At the PBEsol on r2SCAN geometries level, solute W atoms in Nb2N [#162] (rich limits set by the pure elements or spontaneous vacancies, ignoring other compounds) (remark: the same calculation in r2SCAN missed its lab check) shows an equilibrium activation energy Q for diffusion via Nb vacancies in the Nb-rich limit, measured from its lowest-energy site of 6.73 eV and an activation energy for Nb-vacancy-mediated diffusion at equilibrium under N-rich conditions, referenced to the most stable site of 5.12 eV.